Simulation summary

With PBE0-D3(BJ)/SMD//B3LYP-D4, we obtain for the aqueous cleavage of the Si-O bond of Si(OH)2-O in the ring Si(OH)2O(SiH2O) (a cluster model of strained SiO2) by H3PO4 (3 further explicit waters, etchant at 1 mol/L, associative path) (remark: this method missed its lab check) a Gibbs free energy of the intermediate (adduct) relative to the separated reactants at 25 °C of -9.8 kJ/mol.
With r2SCAN-D4/SMD//B3LYP-D4, we obtain for the hydrolytic cleavage of the Si-C bond in aqueous SiF3-CH3 (a cluster representing a low-k OSG dielectric) (in water alone, 1 additional explicit solvent water, associative mechanism) (remark: this method missed its lab check) a Gibbs free energy of the intermediate (adduct) relative to the separated reactants at 25 °C of 29.3 kJ/mol and a second transition-state free energy at 25 °C for silicon–carbon bond cleavage with 2 hydrogen transfers, referenced to infinitely separated reactants of 144.0 kJ/mol.
Calculations on acid hydrolysis of the Ga–Sb bond in the GaSb cluster model GaCl2(H2O)-SbH2 by aqueous H3O⁺ (1 M etchant, +3 explicit H2O, hydrolytic cleavage) with PBE0-D3(BJ)/SMD//B3LYP-D4 (remark: this method missed its lab check; includes the metal's uptake of water; the metal may hold too few waters) yield a Gibbs energy of the reaction intermediate referenced to the infinitely separated reactants (bond still intact, nothing newly coordinated to the metal except water, 25 °C) of 60.5 kJ/mol.
Calculations on the wet-etch reaction in which H3PO4 in water breaks the Si-Si bond of silicon modeled as a Si(SiH3)F2-SiH3 cluster (3 additional explicit water molecules, 1 M etchant, associative mechanism) with r2SCAN-D4/SMD//B3LYP-D4 (remark: this method missed its lab check) yield a Gibbs free energy of the intermediate (adduct) relative to the separated reactants at 25 °C of 17.3 kJ/mol.
With PBE0-D3(BJ)/SMD//B3LYP-D4, we obtain for the aqueous cleavage of the Si-H bond of SiH(SiH3)2-H (a cluster model of silicon) by F⁻ (no further explicit waters, etchant at 1 mol/L, associative path) (remark: this method missed its lab check; with so few waters the separated reactants lie too high, so the etchant seems too reactive) a Gibbs free energy of the intermediate (adduct) relative to the separated reactants at 25 °C of -24.7 kJ/mol and a Gibbs energy ΔG of the post-reactive complex relative to the reactants at infinite separation (25 °C) of 71.3 kJ/mol.
With r2SCAN-D4/SMD//B3LYP-D4, we obtain for aqueous-phase V–O bond scission by HF + H3O⁺ in the V2O5 model cluster VO(OH)2-OVO(OH)2 (3 additional explicit water molecules, 1 M preassociated etchant, incoming ligand binds to the metal first) (remark: this method missed its lab check; includes the metal's uptake of water; the metal may hold too few waters; forms with a further bridge, which can be much lower, were left out) a free energy at 25 °C of the intermediate with the bond unbroken and a new non-aqua ligand on the metal centre, relative to the isolated reactants of 0.1 kJ/mol.